Simulation summary

Calculations on PtGeS (Pca21) with DFT-r2SCAN yield a volume per atom of 17 Å3/atom.